DFT results

| crystal | symmetry | system | method | remark | result |
|---|---|---|---|---|---|
| AuSn | R-3m | - | DFT-LDA | - | density of states within about 0.2 eV of the Fermi energy 0.434 states/eV per atom; mean Fermi speed 13.23 10⁵ m/s |
| Mg2Si | P-62m | - | HSE06 hybrid DFT | - | density of states within about 0.2 eV of the Fermi energy 0.173 states/eV per atom |
| In₂Cu₃ | C2/m | - | DFT (PBEsol) | - | density of states within about 0.2 eV of the Fermi energy 0.298 states/eV per atom; isotropically averaged Drude plasma energy 8.534 eV; orientationally averaged ρλ figure of merit 8.402 10⁻¹⁶ Ω m² |
| GaFe₅ | Cmmm | +1.6% biaxial strain in the (001) plane, other dimensions held | HSE06 hybrid DFT | - | density of states within about 0.2 eV of the Fermi energy 0.297 states/eV per atom; spin polarization near EF -26.98 %; maximum site-projected spin moment 3.098 μB; strain energy per atom 5.819 meV atom⁻¹; average in-plane stress (tensile positive) 4.294 GPa |
| Zr2TiSe6 | C2/m | - | rev-vdW-DF2 | - | density of states within about 0.2 eV of the Fermi energy 0.152 states/eV per atom |
| Cu₂Hf₃ | I4/mmm | at 4 GPa | PBEsol+SOC | - | density of states within about 0.2 eV of the Fermi energy 0.742 states/eV per atom |
| AlTi₂Sb₃ | P4̄m2 | - | DFT (PBEsol) | - | density of states within about 0.2 eV of the Fermi energy 0.482 states/eV per atom; Hill-averaged shear modulus GH 74.88 GPa; E_Hill 180.2 GPa; elastic stiffness coefficient c11 184.2 GPa; elastic stiffness coefficient c12 72.98 GPa; elastic stiffness coefficient c13 49.92 GPa |
| ZnIr₂Zr | P4/mmm | - | DFT (PBEsol) | - | density of states within about 0.2 eV of the Fermi energy 0.226 states/eV per atom; Hill-averaged shear modulus GH 88.34 GPa; E_Hill 234.4 GPa; elastic stiffness coefficient c11 306.7 GPa; elastic stiffness coefficient c12 171.9 GPa; elastic stiffness coefficient c13 190.6 GPa |
| Ag₂Au₃ | C2/m | - | r2SCAN-L | - | density of states within about 0.2 eV of the Fermi energy 0.258 states/eV per atom |
| ScMg₂Ge | P4/mmm | - | r2SCAN meta-GGA | - | density of states within about 0.2 eV of the Fermi energy 0.343 states/eV per atom; mean Fermi speed 6.716 10⁵ m/s; isotropically averaged Drude plasma energy 4.832 eV; in-plane Drude plasma frequency 5.064 eV; Drude plasma frequency for light polarized along c 4.331 eV; orientationally averaged ρλ figure of merit 15.41 10⁻¹⁶ Ω m² |
| NiAl3 | Pmmm | - | MS2 | - | density of states within about 0.2 eV of the Fermi energy 0.411 states/eV per atom |
| MoTi₃ | Immm | - | DFT-LDA | - | density of states within about 0.2 eV of the Fermi energy 1.351 states/eV per atom; mean Fermi speed 2.842 10⁵ m/s |
| In₂Co₂Sr | I4/mmm | - | BEEF-vdW | - | density of states within about 0.2 eV of the Fermi energy 0.890 states/eV per atom; Hill-averaged shear modulus GH 30.25 GPa; E_Hill 78.90 GPa; elastic stiffness coefficient c11 106.0 GPa; elastic stiffness coefficient c12 37.05 GPa; elastic stiffness coefficient c13 53.44 GPa |
| TiZn2Si | P4/mmm | +2% biaxial strain in the (001) plane | r2SCAN meta-GGA | - | density of states within about 0.2 eV of the Fermi energy 0.282 states/eV per atom; mean Fermi speed 6.599 10⁵ m/s; strain energy per atom 9.441 meV atom⁻¹; average in-plane stress (tensile positive) 5.087 GPa |
| VIr2Zn | P4/mmm | at 4 GPa | r2SCAN+D3(BJ) | - | density of states within about 0.2 eV of the Fermi energy 0.705 states/eV per atom; mean Fermi speed 5.184 10⁵ m/s |
| Gd2BiO2 | I4/mmm | +1% biaxial strain in the (001) plane | r2SCAN meta-GGA | - | density of states within about 0.2 eV of the Fermi energy 0.130 states/eV per atom; spin polarization near EF -3.06 %; maximum site-projected spin moment 6.917 μB; strain energy per atom 2.290 meV atom⁻¹; average in-plane stress (tensile positive) 1.728 GPa |
| ZrSi₇ | Fm3̄m | - | GAM | doubtful | density of states within about 0.2 eV of the Fermi energy 0.316 states/eV per atom |
| Pb2CdSnTe4 | P4mm | - | TPSS | - | density of states within about 0.2 eV of the Fermi energy 0.088 states/eV per atom |
| NbTi₃N₄ | Pm3̄m | - | r2SCAN meta-GGA | - | density of states within about 0.2 eV of the Fermi energy 0.427 states/eV per atom; Hill-averaged shear modulus GH 201.9 GPa; E_Hill 495.4 GPa; elastic stiffness coefficient c11 680.6 GPa; elastic stiffness coefficient c12 113.2 GPa; elastic stiffness coefficient c44 160.4 GPa |
| Ti₂TaSiC₄ | P3m1 | -2.4% uniaxial strain along [0001], other dimensions held | r2SCAN meta-GGA | - | density of states within about 0.2 eV of the Fermi energy 0.252 states/eV per atom; strain energy per atom 6.963 meV atom⁻¹; uniaxial stress (+ tensile, − compressive) -7.373 GPa |
| Mo₂Nb₂CN₃ | P3m1 | - | r2SCAN meta-GGA | - | density of states within about 0.2 eV of the Fermi energy 0.262 states/eV per atom |
| SnNi₂Zr₂ | Cmmm | - | HISS | - | density of states within about 0.2 eV of the Fermi energy 0.416 states/eV per atom |
| Zn₃AuSr | I4mm | - | HSE06 hybrid DFT | - | density of states within about 0.2 eV of the Fermi energy 0.444 states/eV per atom |
| WMoGe₄ | Cmmm | - | optB86b-vdW | - | density of states within about 0.2 eV of the Fermi energy 0.280 states/eV per atom |